Computed values

| Compound | Symmetry | Theory | Result |
|---|---|---|---|
| hexagonal Ni12Pd2Si7 | P-6 | DFT (r2SCAN) | mean Ni Bader volume 11.0 Å³; mean Pd Bader volume 15.1 Å³; mean Si Bader volume 10.6 Å³ |
| tetragonal Pd7InAs2 | I4/mmm | DFT (r2SCAN) | mean Pd Bader volume 17.1 Å³; mean In Bader volume 15.0 Å³; mean As Bader volume 14.8 Å³ |
| monoclinic AgPdCl6 | C2/c | r²SCAN+rVV10 | mean Ag Bader volume 16.6 Å³; mean Pd Bader volume 12.6 Å³; mean Cl Bader volume 26.8 Å³ |
| LiUI4Cl2 | C2 | r²SCAN+rVV10 | mean Li Bader volume 4.0 Å³; mean U Bader volume 19.4 Å³; mean I Bader volume 49.8 Å³; mean Cl Bader volume 34.0 Å³ |
| rhombohedral Sc3AuZn8 | R3m | DFT (r2SCAN) | mean Sc Bader volume 12.0 Å³; mean Au Bader volume 24.3 Å³; mean Zn Bader volume 16.5 Å³ |
| orthorhombic V3GaN | Cmcm | DFT (r2SCAN) | mean V Bader volume 10.6 Å³; mean Ga Bader volume 17.8 Å³; mean N Bader volume 9.7 Å³ |
| monoclinic K2SrPbO4 | P2/m | DFT (r2SCAN) | mean K Bader volume 19.1 Å³; mean Sr Bader volume 16.5 Å³; mean Pb Bader volume 15.6 Å³; mean O Bader volume 16.1 Å³ |
| rhombohedral Sc5Zr3N8 | R-3m | DFT (r2SCAN) | mean Sc Bader volume 8.9 Å³; mean Zr Bader volume 11.0 Å³; mean N Bader volume 13.6 Å³ |
| tetragonal Eu5Pb3 | I4/mcm | DFT (r2SCAN) | mean Eu Bader volume 25.1 Å³; mean Pb Bader volume 48.0 Å³ |
| rhombohedral Mn3Cr3S8 | R-3m | DFT (r2SCAN) | mean Mn Bader volume 12.7 Å³; mean Cr Bader volume 9.7 Å³; mean S Bader volume 24.0 Å³ |
| hexagonal MgZr5In3 | P63/mcm | DFT (r2SCAN) | mean Mg Bader volume 8.5 Å³; mean Zr Bader volume 19.3 Å³; mean In Bader volume 31.1 Å³ |
| monoclinic Rb2BaPb2S4 | C2/m | r²SCAN+rVV10 | mean Rb Bader volume 29.7 Å³; mean Ba Bader volume 26.4 Å³; mean Pb Bader volume 28.2 Å³; mean S Bader volume 37.2 Å³ |
| rhombohedral MnPtF6 | R-3 | r²SCAN+U | mean Mn Bader volume 9.7 Å³; mean Pt Bader volume 12.3 Å³; mean F Bader volume 14.0 Å³ |
| tetragonal LaMg2Sn | P4/mmm | DFT (r2SCAN) | mean La Bader volume 26.6 Å³; mean Mg Bader volume 17.3 Å³; mean Sn Bader volume 46.3 Å³ |
| CeB4O6(OH)2Cl | Cc | r²SCAN+U | mean Ce Bader volume 17.5 Å³; mean H Bader volume 2.1 Å³; mean B Bader volume 1.4 Å³; mean O Bader volume 14.3 Å³; mean Cl Bader volume 27.3 Å³ |
| Rh2Cu3Zn3 | Pmmm | DFT (r2SCAN) | mean Rh Bader volume 16.4 Å³; mean Cu Bader volume 11.7 Å³; mean Zn Bader volume 11.2 Å³ |
| monoclinic TlPb5Cl11 | C2/m | r²SCAN+rVV10 | mean Tl Bader volume 34.3 Å³; mean Pb Bader volume 23.6 Å³; mean Cl Bader volume 30.5 Å³ |
| cubic La6Sn2C | Fm-3m | DFT (r2SCAN) | mean La Bader volume 27.4 Å³; mean Sn Bader volume 45.2 Å³; mean C Bader volume 15.5 Å³ |
| trigonal NaSrPuCl6 | P-31c | r²SCAN+U | mean Na Bader volume 9.2 Å³; mean Sr Bader volume 19.5 Å³; mean Pu Bader volume 20.5 Å³; mean Cl Bader volume 36.1 Å³ |
| orthorhombic Hf3CN2 | Immm | DFT (r2SCAN) | mean Hf Bader volume 11.0 Å³; mean C Bader volume 13.5 Å³; mean N Bader volume 12.4 Å³ |
| monoclinic Zr2TiNi3PdAs4 | Pm | DFT (r2SCAN) | mean Zr Bader volume 13.6 Å³; mean Ti Bader volume 10.3 Å³; mean Ni Bader volume 13.2 Å³; mean Pd Bader volume 17.8 Å³; mean As Bader volume 20.5 Å³ |
| tetragonal ZnGa5 | P4/mmm | DFT (r2SCAN) | mean Zn Bader volume 15.1 Å³; mean Ga Bader volume 17.6 Å³ |
| tetragonal Hf4MoAu3 | P4/mmm | DFT (r2SCAN) | mean Hf Bader volume 14.6 Å³; mean Mo Bader volume 21.2 Å³; mean Au Bader volume 24.5 Å³ |
| tetragonal Sr2MgPd3Sn4 | P-4m2 | DFT (r2SCAN) | mean Sr Bader volume 20.0 Å³; mean Mg Bader volume 7.3 Å³; mean Pd Bader volume 25.7 Å³; mean Sn Bader volume 29.0 Å³ |
| hexagonal La3Pd3Au2 | P-62m | DFT (r2SCAN) | mean La Bader volume 21.6 Å³; mean Pd Bader volume 23.1 Å³; mean Au Bader volume 27.2 Å³ |
| Mg4Ag2Zn2Ga | P-1 | DFT (r2SCAN) | mean Mg Bader volume 6.9 Å³; mean Ag Bader volume 27.7 Å³; mean Zn Bader volume 27.2 Å³; mean Ga Bader volume 25.3 Å³ |
| orthorhombic CuHgTeCl | Pbam | r²SCAN+rVV10 | mean Cu Bader volume 17.0 Å³; mean Hg Bader volume 26.0 Å³; mean Te Bader volume 33.4 Å³; mean Cl Bader volume 29.2 Å³ |
| Sc2ZrRh3Ge3 | Amm2 | DFT (r2SCAN) | mean Sc Bader volume 10.7 Å³; mean Zr Bader volume 13.9 Å³; mean Rh Bader volume 19.5 Å³; mean Ge Bader volume 18.2 Å³ |
| monoclinic Y2Mg3Pt4 | P21/c | DFT (r2SCAN) | mean Y Bader volume 14.9 Å³; mean Mg Bader volume 5.9 Å³; mean Pt Bader volume 32.0 Å³ |
| monoclinic C10H4N4S2 | P21/c | r²SCAN+rVV10 | mean C Bader volume 9.3 Å³; mean H Bader volume 6.6 Å³; mean N Bader volume 16.0 Å³; mean S Bader volume 20.4 Å³ |
| Ba2PdRuO6 | I4/m | DFT (r2SCAN) | mean Ba Bader volume 21.8 Å³; mean Pd Bader volume 14.4 Å³; mean Ru Bader volume 9.4 Å³; mean O Bader volume 12.1 Å³ |
| YMn4Al8 | I4/mmm | DFT (r2SCAN) | mean Y Bader volume 15.4 Å³; mean Mn Bader volume 18.5 Å³; mean Al Bader volume 14.0 Å³ |